We ran r²SCAN+rVV10 on Sc₄GeTe₃ in Cmmm and found that its average volume per atom is 24 Å³ per atom.